Task: estimate the transition-state theory on r2SCAN+rVV10 result for the reaction O-AlEt2* + H → O-AlEt* + C2H6 (ligand's removal by a hydrogen atom; following O-H* + AlEt3 → O-AlEt2* + C2H6; the grafted Al is bonded to one O and one OH of the surface) on (101) surface of α-cristobalite SiO<sub>2</sub> with 4.9 Q³ silanols per nm² (lateral cell size 1.63 nm²) (remark: not checked against measurements).
Answer: log10 of the rate of crossing the barrier in s⁻¹ (from the gas at 1 Torr, per free site, 100 °C) -5.4, log10 of the rate of crossing the barrier in s⁻¹ (from the gas at 1 Torr, per free site, 200 °C) -3.0, log10 of the rate of crossing the barrier in s⁻¹ (from the gas at 1 Torr, per free site, 300 °C) -1.5 and log10 of the rate of crossing the barrier in s⁻¹ (from the gas at 1 Torr, per free site, 400 °C) -0.4

Q: What does transition-state theory on HSE06-D3(BJ)//r2SCAN+rVV10 with a ωB97M-V cluster correction give for the reaction Ge2H6(g) → Ge2H5* + H* (dissociative adsorption) at the two atoms of one dimer (bare Ge and bare Ge) on otherwise Cl-saturated Ge(001)(2×1) (lateral cell area of 2.56 nm²) (remark: r2SCAN+rVV10 missed its lab check on barriers)?
A: The log10 of the rate of crossing the barrier in s⁻¹ (from the gas at 1 Torr, per free site, 300 °C) is 2.9, the log10 of the rate of crossing the barrier in s⁻¹ (from the gas at 1 Torr, per free site, 400 °C) is 2.7, the log10 of the rate of crossing the barrier in s⁻¹ (from the gas at 1 Torr, per free site, 500 °C) is 2.6, the log10 of the rate constant of crossing the barrier in s⁻¹ (from the adsorbed state, 300 °C) is 6.4, the log10 of the rate constant of crossing the barrier in s⁻¹ (from the adsorbed state, 400 °C) is 7.3 and the log10 of the rate constant of crossing the barrier in s⁻¹ (from the adsorbed state, 500 °C) is 8.0.

Q: What does transition-state theory on HSE06-D3(BJ)//r2SCAN+rVV10 with a ωB97M-V cluster correction give for the etch step (*Si)(*SiH)2Si(NH2) + HF(g) → (*Si)(*SiH)SiF(NH2) + *SiH2 (HF breaking the Si-Si chain bond) on H-Si(110) surface with each top Si atom singly terminated (1.25 nm² slab model) (remark: r2SCAN+rVV10 missed its lab check on barriers)?
A: The log10 of the rate of crossing the barrier in s⁻¹ (from the gas at 1 Torr, per free site, 25 °C) is -25.3, the log10 of the rate of crossing the barrier in s⁻¹ (from the gas at 1 Torr, per free site, 250 °C) is -13.4, the log10 of the rate of crossing the barrier in s⁻¹ (from the gas at 1 Torr, per free site, 600 °C) is -7.0, the log10 of the rate constant of crossing the barrier in s⁻¹ (from the adsorbed state, 25 °C) is -22.3, the log10 of the rate constant of crossing the barrier in s⁻¹ (from the adsorbed state, 250 °C) is -7.4 and the log10 of the rate constant of crossing the barrier in s⁻¹ (from the adsorbed state, 600 °C) is 0.5.

Q: What does transition-state theory on r2SCAN+rVV10 give for the ligand transfer F* + B(CH3)3 → CH3* + BF(CH3)2, which hands CH3 to a top Zr atom (originally bonded to 6 F) on β-ZrF4(100) (1.54 nm² cell) (remark: this method missed its lab check on barriers; a lower path may exist; the products lie above the transition state)?
A: The log10 of the rate of crossing the barrier in s⁻¹ (from the gas at 1 Torr, per free site, 150 °C) is -2.8, the log10 of the rate of crossing the barrier in s⁻¹ (from the gas at 1 Torr, per free site, 250 °C) is -2.4, the log10 of the rate of crossing the barrier in s⁻¹ (from the gas at 1 Torr, per free site, 350 °C) is -2.1, the log10 of the rate constant of crossing the barrier in s⁻¹ (from the adsorbed state, 150 °C) is 5.4, the log10 of the rate constant of crossing the barrier in s⁻¹ (from the adsorbed state, 250 °C) is 6.4 and the log10 of the rate constant of crossing the barrier in s⁻¹ (from the adsorbed state, 350 °C) is 7.1.